DFT results

* diamond cubic Si [Fd-3m], Au on Si's site next to interstitial C, charge -2, spin 1/2, about Cs symmetry: PBEsol on HSE06 geometries (remark: another electronic state than HSE06's) net spin on all the Au atoms 0.11 electrons, net spin on all the C atoms 0.04 electrons, net spin on all the Si atoms 0.86 electrons